DFT results

4H-SiC in P63mc, B on Si's site next to Mg on Si's site, 4H polytype, charge -2, spin 1/2, on the quasi-cubic site of Si and the quasi-cubic site of Si, about C1 symmetry, nucleus: Si with 4 C at 1.87 to 1.91 Å, 1.88 Å from the atom with the most spin / r2SCAN on HSE06 geometries / net spin within the atom's Voronoi cell 0.008 electrons
monoclinic HfO2 in #14, pair made of a carbon substitutional on oxygen and a tungsten substitutional on hafnium, charge -1, spin 1/2, on the O site with 4 Hf at a mean 2.20 Å, about C1 symmetry, nucleus: Hf with 6 O at 2.06 to 2.24 Å and 1 C at 2.29 Å, 3.53 Å from the atom with the most spin / DD-PBE0 on HSE06 geometries / net spin within the atom's Voronoi cell -0.007 electrons
monoclinic ZrO2 in #14, pair made of a nitrogen substitutional on oxygen and a niobium substitutional on zirconium, charge -1, spin 1/2, on the O site with 4 Zr at a mean 2.21 Å, about C1 symmetry, nucleus: Nb with 6 O at 2.03 to 2.28 Å and 1 N at 2.04 Å, part of the defect and with the most spin / PBEsol on HSE06 geometries / net spin within the atom's Voronoi cell 0.632 electrons
diamond cubic Si, pair made of substitutional bismuth and the silicon self-interstitial, charge 0, spin 1/2, about Cs symmetry, nucleus: Si with 4 Si at 2.29 to 2.45 Å and 1 Bi at 3.06 Å, part of the defect, 3.06 Å from the atom with the most spin / HSE / net spin within the atom's Voronoi cell 0.056 electrons / s-projected spin magnetization within the atom's PAW sphere 0.002 electrons / PAW-sphere p spin population of the atom 0.023 electrons
HfZrO4 in Pc, Al on Hf's site next to La on Zr's site, polar orthorhombic phase, Hf and Zr in alternate (001) planes, charge -1, spin 1/2, about C1 symmetry, nucleus: La with 8 O at 2.32 to 2.75 Å, part of the defect, 2.5 Å from the atom with the most spin / HSE (remark: this charge is never the stable one) / net spin within the atom's Voronoi cell 0.012 electrons / s-projected spin magnetization within the atom's PAW sphere 0.001 electrons / PAW-sphere p spin population of the atom 0.007 electrons / d-orbital spin population in the atom's PAW sphere 0.002 electrons / Nf↑ − Nf↓ in the atom's PAW sphere 0.002 electrons
zinc-blende GaP in F-43m, Mn on Ga's site, charge 0, spin 2, about C3v symmetry, nucleus: Ga with 4 P at 2.33 to 2.36 Å, 3.9 Å from the atom with the most spin, mean of 6 alike / PBEsol on HSE06 geometries / net spin within the atom's Voronoi cell 0.018 electrons
zinc-blende GaAs in F-43m, N on As's site next to Si on Ga's site, charge 0, spin 1/2, about Cs symmetry, nucleus: Ga with 4 As at 2.45 to 2.48 Å, 7.59 Å from the atom with the most spin, mean of 2 alike / DD-PBE0 on HSE06 geometries (remark: this charge is never the stable one; probably depends on the cell's size) / net spin within the atom's Voronoi cell 0.017 electrons
wurtzite GaN in P63mc, Sc on Ga's site next to Zn on Ga's site, charge 0, spin 1/2, about Cs symmetry, nucleus: Sc with 4 N at 2.06 Å, part of the defect, 5.05 Å from the atom with the most spin / HSE / net spin within the atom's Voronoi cell 0.008 electrons / s-projected spin magnetization within the atom's PAW sphere 0.001 electrons / PAW-sphere p spin population of the atom 0.002 electrons / d-orbital spin population in the atom's PAW sphere 0.008 electrons
cubic Y2O3, zinc substitutional on yttrium, charge +1, spin 1, on the Y site with 6 O at a mean 2.28 Å, about C2 symmetry, nucleus: Y with 6 O at 2.23 to 2.36 Å, 2.36 Å from the atom with the most spin, mean of 2 alike / PBEsol on HSE06 geometries (remark: a lower, rearranged state exists) / net spin within the atom's Voronoi cell -0.005 electrons